{"compound": "magnesium aluminum selenide (MgAl₂Se₄)", "space_group": "Cmmm, No. 65", "method": "AFQMC on cohesion (with the RPA's size correction)", "cohesive energy from auxiliary-field quantum Monte Carlo [eV/atom]": 3.91, "fraction of the cohesive energy due to electron correlation [%]": 36}
{"compound": "strontium silver oxide (SrAg₂O₂)", "space_group": "I4₁/amd, No. 141", "method": "AFQMC on cohesion (with the RPA's size correction)", "cohesive energy from auxiliary-field quantum Monte Carlo [eV/atom]": 3.84, "fraction of the cohesive energy due to electron correlation [%]": 53}
{"compound": "AlBO3", "space_group": "C2/c", "method": "AFQMC on cohesion (with the RPA's size correction)", "cohesive energy from auxiliary-field quantum Monte Carlo [eV/atom]": 6.54, "fraction of the cohesive energy due to electron correlation [%]": 29}
{"compound": "LiAlTe2", "space_group": "I-42d", "method": "AFQMC on cohesion (with the RPA's size correction)", "cohesive energy from auxiliary-field quantum Monte Carlo [eV/atom]": 3.38, "fraction of the cohesive energy due to electron correlation [%]": 37}
{"compound": "Li₂AlBO₄", "space_group": "I4̄, No. 82", "method": "AFQMC on cohesion (with the RPA's size correction)", "cohesive energy from auxiliary-field quantum Monte Carlo [eV/atom]": 5.77, "fraction of the cohesive energy due to electron correlation [%]": 29}
{"compound": "MoAgAsS", "space_group": "Pmn2₁, No. 31", "method": "AFQMC on cohesion (with the RPA's size correction)", "cohesive energy from auxiliary-field quantum Monte Carlo [eV/atom]": 4.29, "fraction of the cohesive energy due to electron correlation [%]": 82}
{"compound": "LiNbO3-type MgTiO₃", "method": "AFQMC on cohesion (with the RPA's size correction)", "cohesive energy from auxiliary-field quantum Monte Carlo [eV/atom]": 6.08, "fraction of the cohesive energy due to electron correlation [%]": 38}
{"compound": "CuGa₂PN₄", "space_group": "I4̄2m, No. 121", "method": "AFQMC on cohesion (with the RPA's size correction)", "cohesive energy from auxiliary-field quantum Monte Carlo [eV/atom]": 4.57, "fraction of the cohesive energy due to electron correlation [%]": 50}
{"compound": "scandium titanium oxide (Sc₂Ti₂O₇)", "space_group": "C2/m, No. 12", "method": "AFQMC on cohesion (with the RPA's size correction)", "cohesive energy from auxiliary-field quantum Monte Carlo [eV/atom]": 6.83, "fraction of the cohesive energy due to electron correlation [%]": 36}
{"compound": "wurtzite-derived Mg₂PN₃", "method": "AFQMC on cohesion (with the RPA's size correction)", "cohesive energy from auxiliary-field quantum Monte Carlo [eV/atom]": 4.65, "fraction of the cohesive energy due to electron correlation [%]": 43}
{"compound": "ordered CuGa₀.₅Al₀.₅S₂", "space_group": "I4̄, No. 82", "method": "AFQMC on cohesion (with the RPA's size correction)", "cohesive energy from auxiliary-field quantum Monte Carlo [eV/atom]": 4.13, "fraction of the cohesive energy due to electron correlation [%]": 41}
{"compound": "silver cadmium aluminum telluride (AgCd₂AlTe₄)", "space_group": "I4̄2m, No. 121", "method": "AFQMC on cohesion (with the RPA's size correction)", "cohesive energy from auxiliary-field quantum Monte Carlo [eV/atom]": 2.77, "fraction of the cohesive energy due to electron correlation [%]": 45}
{"compound": "SnSe5", "space_group": "C2/m", "method": "AFQMC on cohesion (with the RPA's size correction)", "cohesive energy from auxiliary-field quantum Monte Carlo [eV/atom]": 2.81, "fraction of the cohesive energy due to electron correlation [%]": 84}
{"compound": "beryllium tungsten nitride (Be₃WN₄)", "space_group": "Pmn2₁, No. 31", "method": "AFQMC on cohesion (with the RPA's size correction)", "cohesive energy from auxiliary-field quantum Monte Carlo [eV/atom]": 5.78, "fraction of the cohesive energy due to electron correlation [%]": 42}
{"compound": "calcium tin oxide (CaSnO₃)", "space_group": "R3̄, No. 148", "method": "AFQMC on cohesion (with the RPA's size correction)", "cohesive energy from auxiliary-field quantum Monte Carlo [eV/atom]": 5.21, "fraction of the cohesive energy due to electron correlation [%]": 39}
{"compound": "beryllium molybdenum oxide (BeMoO₄)", "space_group": "I4̄, No. 82", "method": "AFQMC on cohesion (with the RPA's size correction)", "cohesive energy from auxiliary-field quantum Monte Carlo [eV/atom]": 5.74, "fraction of the cohesive energy due to electron correlation [%]": 46}
{"compound": "radium zirconium oxide (RaZrO₃)", "space_group": "Pm3̄m, No. 221", "method": "AFQMC on cohesion (with the RPA's size correction)", "cohesive energy from auxiliary-field quantum Monte Carlo [eV/atom]": 6.73, "fraction of the cohesive energy due to electron correlation [%]": 34}
{"compound": "AgIn₂AsS₂", "space_group": "I4̄m2, No. 119", "method": "AFQMC on cohesion (with the RPA's size correction)", "cohesive energy from auxiliary-field quantum Monte Carlo [eV/atom]": 3.31, "fraction of the cohesive energy due to electron correlation [%]": 46}
{"compound": "scandium carbide (Sc₄C₃)", "space_group": "I4̄3d, No. 220", "method": "AFQMC on cohesion (with the RPA's size correction)", "cohesive energy from auxiliary-field quantum Monte Carlo [eV/atom]": 6.05, "fraction of the cohesive energy due to electron correlation [%]": 40}
{"compound": "ordered Na₀.₅Li₀.₅O", "space_group": "Cmme, No. 67", "method": "AFQMC on cohesion (with the RPA's size correction)", "cohesive energy from auxiliary-field quantum Monte Carlo [eV/atom]": 3.37, "fraction of the cohesive energy due to electron correlation [%]": 49}
{"compound": "LiYZrON₂", "space_group": "R3m, No. 160", "method": "AFQMC on cohesion (with the RPA's size correction)", "cohesive energy from auxiliary-field quantum Monte Carlo [eV/atom]": 6.30, "fraction of the cohesive energy due to electron correlation [%]": 36}
{"compound": "ordered BeTe₀.₇₅Se₀.₂₅", "space_group": "P4̄m2, No. 115", "method": "AFQMC on cohesion (with the RPA's size correction)", "cohesive energy from auxiliary-field quantum Monte Carlo [eV/atom]": 3.61, "fraction of the cohesive energy due to electron correlation [%]": 33}
{"compound": "zinc zirconium nitride (ZnZrN₂)", "space_group": "I4₁/amd, No. 141", "method": "AFQMC on cohesion (with the RPA's size correction)", "cohesive energy from auxiliary-field quantum Monte Carlo [eV/atom]": 5.33, "fraction of the cohesive energy due to electron correlation [%]": 44}
{"compound": "3R-AgAlO₂", "method": "AFQMC on cohesion (with the RPA's size correction)", "cohesive energy from auxiliary-field quantum Monte Carlo [eV/atom]": 5.17, "fraction of the cohesive energy due to electron correlation [%]": 39}